DFT results

[r2SCAN] tetragonal GaRh₂NpSi (space group P4/nmm): density = 10.37 g/cm³, energy above competing phases = -26 meV/atom, cohesive energy = 5.48 eV/atom, states at Fermi level = 0.62 per eV per atom
[r2SCAN] half-Heusler SnPtTi: density = 10.14 g/cm³, energy above competing phases = -259 meV/atom, cohesive energy = 5.48 eV/atom
[r2SCAN] tetragonal AlFe₂Mn₂ (space group I4/mmm): energy of formation = -0.1 eV/atom
[r2SCAN+D3] orthorhombic AlY₃C₃ (space group Pmma): net moment = 0.0 μB/atom